V_O with added F near the a-Al2O3/a-In3GaZn2O8 interface (0.4 Å into the a-In3GaZn2O8 from interface 1) was studied in DFT-HSE06 (remark: one site in one model; a lower structure may be missing; not checked against measurements), where its binding energy (positive if bound) relative to interstitial F 5.9 Å into the amorphous In3GaZn2O8 (Fermi level at the VBM of amorphous In3GaZn2O8) equals 0.81 eV, its binding energy (positive if bound) relative to interstitial F 5.9 Å into the amorphous In3GaZn2O8 (Fermi level at mid-gap of amorphous In3GaZn2O8) equals 0.81 eV and its binding energy (positive if bound) relative to interstitial F 5.9 Å into the amorphous In3GaZn2O8 (Fermi level at the CBM of amorphous In3GaZn2O8) equals 0.81 eV.